According to PBEsol ΔSCF on r2SCAN+rVV10 geometries, a Cl atom (bonded to Si, and to Cu of the surface) of intact adsorbed SiMe3Cl on bare Cu(111) (coverage 1.14 per nm²) (remark: not checked against measurements; the hole is probably overscreened in this small cell) has a core-level Cl 2p3/2 binding-energy shift (relative to Cl bonded to Si in gaseous SiMe3Cl, after adding the adsorbate-free surface's work function) of -0.82 eV. At the scalar-relativistic ωB97M-V level, a free pair of neutral cobalt and yttrium atoms (most stable electronic state found within the spin-unrestricted approach) (remark: unlike r2SCAN's) shows a net number of unpaired spins at a separation of 2 Å of 2. According to binary-encounter-Bethe (BEB) theory on Hartree-Fock orbitals with an ωB97M-V threshold, gaseous InMe2(NC4H8) (name: dimethyl(pyrrolidino)indium) (remark: not checked against measurements) has an electron-impact total ionization cross section (TICS) at 8 eV of 0.137 Å², an electron-impact total ionization cross section (TICS) at 10 eV of 0.604 Å², an electron-impact total ionization cross section (TICS) at 12 eV of 1.40 Å², an electron-impact total ionization cross section (TICS) at 15 eV of 3.44 Å², an electron-impact total ionization cross section (TICS) at 20 eV of 8.27 Å² and an electron-impact total ionization cross section (TICS) at 30 eV of 15.2 Å². According to RPBE ΔSCF on r2SCAN+rVV10 geometries, a C atom (bonded to O, and to Ru of the surface) of intact adsorbed CO on clean Ru(0001) (surface coverage 0.99 nm⁻²) (remark: not checked against measurements) has a ΔBE(C 1s) vs. C bonded to O in CO(g) (adsorbate-free surface work function Φ added) of -5.81 eV. At the r2SCAN+rVV10 level, dimethylbis(methylcyclopentadienyl)hafnium adsorbed on a full inhibitor layer of (dimethylamino)trimethylsilane (bound by SiMe3(NMe2) + H* → SiC3H9* + C2H7N; 2.8 per nm²) on a-SiO2 with an OH site density of 4.1 sites/nm² (slab cell with a surface area of 1.45 nm²) (remark: one patch of a glass that a learned potential made; the slab has a lower form) shows a minimum distance between hydrogen atoms of the molecule and hydrogen atoms of the inhibitors of 2.22 Å, a vertical position of the precursor's Hf atom relative to the topmost non-hydrogen atom of the unperturbed layer, positive above of 2.8 Å and an adsorbate net charge from Bader analysis of 0.00 e. At the r2SCAN+rVV10 level, the ligand transfer O* + SOCl2 → O-SOCl* + Cl*, which hands Cl to a top Zn atom (originally bonded to 3 O) on clean w-ZnO(10-10) (A = 1.34 nm² per surface cell) (remark: not checked against measurements) shows a binding energy of the reactant on the surface before reaction (negative if bound) of -1.06 eV, a reaction energy referenced to the separated reactants of -3.00 eV and an E_rxn at the lowest-energy site found, separated reactants → product of -3.11 eV. According to HSE06-D3(BJ)//r2SCAN+rVV10, the reaction O-H* + Ru(tmm)(CO)3 → O-Ru(CO)3(tmm·H)* (Ru(tmm)(CO)3 = tricarbonyl(trimethylenemethane)ruthenium) at a full inhibitor layer of aniline (bound by aniline + OH* → C6H6N* + H2O; 4.5 per nm²) on a-Al2O3 with an OH site density of 7.2 sites/nm² (slab cell with a surface area of 1.11 nm²) (remark: not checked against measurements; from a constrained structure, not a true saddle; one patch of a glass that a learned potential made; the slab has a lower form) has a transition-state level, with the zero of energy at the separated reactants of 8.27 eV, an activation energy from the adsorbed state of 8.78 eV and a ΔETS, inhibited minus uninhibited surface, each at its best site of 7.62 eV. At the DFT-r2SCAN level, I diffusing interstitially in elemental rhodium in Fm-3m, no. 225 (I displaces a lattice Rh atom and takes its site en route, highest-energy transition state for three-dimensional diffusion, I with 12 Rh nearest neighbors, host Rh off-lattice) shows a lowest of the three local vibrational mode energies of I (host atoms fixed) of 14 meV, an I LVM energy (middle of 3 modes, fixed host) of 15 meV and an energy of the highest of the three local vibrational modes of I in a frozen host lattice of 18 meV.